- RuH$_2$(PF$_3$)(ads) → RuH$_2$(ads) + PF$_3$(ads) on Ru(0001): rev-vdW-DF2 (remark: this method missed its lab check; an earlier saddle may be higher) energy barrier for the surface reaction from the adsorbed initial state 0.14 eV
- polar orthorhombic (Pca21) HfO2 with In on 12.5% of the cation sites and Ta on 12.5% of the cation sites, stress-free, one quasi-random Hf24In4Ta4O64 cell: r2SCAN+rVV10 average clamped static dielectric constant 21.9, low-frequency dielectric constant along [100], the long axis, at constant strain 19.6, constant-strain static dielectric constant, b-axis component 23.7, static dielectric tensor component ε$_{33}$ at fixed strain, with 3 along the polar axis c 22.4
- Al self-diffusion in bulk fcc Al: RPBE (remark: the same calculation in r2SCAN missed its lab check) E$_a$ (diffusion, incl. any defect formation) 1.24 eV
- monoclinic HfO$_2$ (P2$_1$/c, #14), substitutional N impurity at the O site adjacent to a substitutional C impurity at the O site, charge +1, on the O site with 3 Hf at 2.04 to 2.14 Å, atom: Hf with 5 O at 2.10 to 2.16 Å, 1 N at 2.12 Å and 1 C at 2.31 Å, 2.1 Å from the defect: r2SCAN ΔSCF (remark: such values missed their lab check, which had only other elements; the frozen core may make Hf's shifts 10 to 20% too large) Hf 4f XPS chemical shift relative to the defect-free host -0.46 eV, initial-state component of the hafnium 4f XPS chemical shift, referenced to the defect-free host -0.11 eV, final-state relaxation contribution to the Hf 4f BE shift from the perfect-lattice value -0.35 eV